Simulation summary

crystal & system & method & remark & lower bound on the imaginary frequency of the first-order saddle point [cm-1] \\
\hline
(110) surface of zinc-blende ZnS with a H$_2$S coverage of one per top Zn, one third of it dissociated into SH and H & etch step *Zn + *SH + HF(g) + H2O(g) → *Zn-F + H2O(g) + H2S(g) (HF turning SH into H2S, with H2O as the proton's relay), surface area of 1.22 nm² per cell & r2SCAN+rVV10 & the reference surface relaxed to a lower form & 80 \\